Calculated properties

## V-Ag-Al compound VAgAl2 [No. 123], (110)-oriented surface, 7.8 Å thick film
HSE results
density of states within about 0.2 eV of the Fermi energy: 0.325 states/eV per atom

## Sr2ScIr4Ge3 [P-4m2], neutral Ir interstitial, 30-atom cell
r²SCAN+SOC results
density of states within about 0.4 eV of the Fermi energy: 0.418 states/eV per atom

## Ti4AuZnC2 (titanium gold zinc carbide) [No. 187]
OFR2 results
density of states within about 0.4 eV of the Fermi energy: 0.674 states/eV per atom

## Chevrel-phase BiMo6Se8, neutral vacant selenium site (3-fold site), 30-atom supercell, referenced to the pure elements
vdW-DF3-opt2 results
remark: doubtful: it includes the strain energy of another functional's geometry
E_form: 2.88 eV

## Hf-Mn-Pd compound Hf3Mn2Pd [No. 123], (110)-oriented surface, 4.5 Å thick film
HSE results
E_vac − E_F: 4.07 eV

## PbO2 (lead oxide) [No. 62], (001)-oriented surface, 14.1 Å thick film
GGA-PBEsol results
remark: doubtful: the cells may differ in a second way, such as a distortion that only some of them made, so their differences needn't come from the stated change
E_vac − E_CBM: 7.78 eV

## LaGe5 (lanthanum germanide) [No. 71], neutral oxygen at an interstitial site, cell size N_atoms = 24
r²SCAN results
largest host-atom relaxation distance: 0.398 Å

## SrCuSi2 (strontium copper silicide) [No. 11]
r²SCAN results
density of states within about 0.4 eV of the Fermi energy: 0.269 states/eV per atom

## ZrTi2V2N5 (zirconium titanium vanadium nitride) [No. 166], carbon dopant on a nitrogen site (next to 6 V), 1/20 substitution
r²SCAN results
density of states within about 0.4 eV of the Fermi energy: 0.527 states/eV per atom

## ZrTi2VN4 [F222]
r²SCAN-L results
density of states within about 0.4 eV of the Fermi energy: 0.429 states/eV per atom
largest on-site spin moment: 1.673 μ_B

## Rh-In compound Rh3In [No. 59], (100)-oriented surface, 4.5 Å thick film
rMS-RPBEl results
E_vac − E_F: 4.55 eV

## BaAu2GaSi [Cmme], Pd substituting for Au (4-fold site), 1 in 12
HSE results
density of states within about 0.4 eV of the Fermi energy: 0.424 states/eV per atom